With r2SCAN+rVV10, we obtain for InTe (Pm$\bar{3}$m, no. 221) (remark: has imaginary modes) a minimum phonon frequency (negative if imaginary) of -112 1/cm and a highest lattice vibrational frequency of 87 1/cm.

With r2SCAN, we obtain for BaGaF$_{5}$ (P2$_{1}$2$_{1}$2$_{1}$, no. 19) (remark: without LO-TO splitting) a top zone-centre optical mode of 588 1/cm.

With r2SCAN, we obtain for BaSnV$_{2}$O$_{8}$ (P$\bar{3}$, no. 147) a ν of the strongest IR band of 809 1/cm, an infrared intensity I$_{IR}$ of the strongest IR-active phonon of 6213 km/mol, a combined IR intensity of all vibrational modes of 10321 km/mol and a frequency of the highest polar LO mode of 980 1/cm.

With r2SCAN, we obtain for Ca$_{4}$Ti$_{3}$SnSi$_{4}$O$_{20}$ (P$\bar{1}$, no. 2) an ion-clamped dielectric constant of 3.82, an ionic contribution to the dielectric constant of 16.7, a RI of 1.95, a linear birefringence of 0.133, a sub-bandgap reflectance of 0.104 and a high-frequency polarizability α$_{∞}$ of 43.3 Å³ per formula unit.